Computed values

tetragonal RbK2ReO4 (I-4), +1.6% isotropic strain within the (001) plane by PBEsol → theoretical smallest direct gap 2.094 eV